{"compound": "the reaction Rh(CO)4* → Rh(CO)3* + CO* on Rh(111)", "method": "harmonic transition-state theory on rev-vdW-DF2", "remark": "this method missed its lab check on barriers; a ligand is bound by another atom than usual; no saddle, as the path falls straight to the products", "log₁₀ of the forward rate constant kf (s⁻¹) at 200 °C": 12.4, "log₁₀ of the forward rate constant kf (s⁻¹) at 300 °C": 12.5, "log₁₀ of the forward rate constant kf (s⁻¹) at 400 °C": 12.5}
{"compound": "bare NiAl(110)", "system": "C atom (bonded to 3 H and C; 3.7 Å above the adsorbate-free surface's top heavy atom) of intact adsorbed iPrOH, coverage 1.08 per nm²", "method": "r²SCAN ΔSCF on r²SCAN+rVV10 geometries", "remark": "not checked against measurements; the hole is probably overscreened in this small cell", "core-level C 1s binding-energy shift (relative to C bonded to 3 H and C in gaseous iPrOH, after adding the adsorbate-free surface's work function) [eV]": -0.44, "final-state (screening) part of the C 1s shift (relative to C bonded to 3 H and C in gaseous iPrOH, after adding the adsorbate-free surface's work function) [eV]": -1.67}
{"compound": "hydroxylated MgO(111), with 13.1 bridging OH per nm²", "system": "band of the O-H stretch of weakly hydrogen-bonded OH bonded to Hf and three Mg (2 modes per cell) at the reacting site after the step O-H* + HfCl4 → O-HfCl3* + HCl, 0.9 nm² cell", "method": "r²SCAN+rVV10", "remark": "the product may have lower forms", "mean bond length ⟨r⟩ of the stretching bonds [angstrom]": 0.969, "Cartesian spring constant between the bonded atoms along the internuclear axis [eV/Å²]": 46.2, "H-bond contact distance between H and O [angstrom]": 2.39}
{"compound": "Ir(111) slab with a p(2×2) array of O adatoms in threefold fcc positions (¼ monolayer)", "system": "C atom (bonded to H and 2 C, and to Ir of the surface; C-C 1.42 to 1.47 Å, C-surface Ir 2.30 Å; one of 2 alike) of intact adsorbed benzene, 0.98 nm⁻² coverage", "method": "PBEsol ΔSCF on r²SCAN+rVV10 geometries", "remark": "not checked against measurements; a bond of the surface opens", "core-level C 1s binding-energy shift (relative to C bonded to H and 2 C in gaseous C6H6, after adding the adsorbate-free surface's work function) [eV]": -0.27}
{"compound": "amorphous In-Ga oxide (In:Ga = 3:1)", "system": "O atom (bonded to 2 In and 1 Ga at 1.86 to 2.20 Å), defect-free, quenched sample 1", "method": "r2SCAN meta-GGA", "remark": "such values missed their lab check; a learned potential made the glass", "nuclear quadrupole coupling constant C_Q of ¹⁷O [MHz]": 5.21, "quadrupolar asymmetry": 0.38}
{"compound": "SiF₂⁻ + SiH₃ channel of dissociative attachment to Si(SiH₃)F₂ in the gas phase", "method": "ωB97M-V//ωB97X-D3(BJ)", "remark": "not checked against measurements", "thermochemical threshold at 0 K [eV]": 0.84}
{"compound": "low-density non-crystalline InGaZnO₄ (mass density 5.24 g/cm³)", "system": "O atom (neighbours Ga at 1.82 Å (which has 3 O), Zn at 1.86 Å (3 O), In at 2.26 Å (5 O); 2.61 Å from the defect) at an O vacancy (charge +1; the missing O was bonded to 2 Ga and 2 Zn; nearest metals Ga at 1.7 Å, Ga at 1.9 Å, Zn at 2.5 Å, Zn at 3.3 Å and Zn at 3.7 Å)", "method": "HSE06 on r²SCAN geometries", "remark": "not checked against measurements; a learned potential made the glass; this form is never the stable one in HSE06", "¹⁷O isotropic hfcc [MHz]": -33.5, "smallest-magnitude principal value of the ¹⁷O hyperfine tensor [MHz]": -22.2, "oxygen-17 principal hyperfine parameter A of intermediate magnitude [MHz]": -22.6, "¹⁷O HFC tensor principal value of greatest magnitude [MHz]": -55.9}
{"compound": "aqueous half-reaction [Cu(CO3)(H2O)4] + e⁻ ⇌ [Cu(CO3)(H2O)2]⁻ + 2 H2O", "system": "ligand, in any protonation state: carbonate", "method": "ωB97M-V/C-PCM//B3LYP-D4 with no outer waters and a literature proton hydration energy", "remark": "the same calculation in ωB97M-V/SMD missed its lab check", "standard electrode potential vs SHE [V]": 0.06}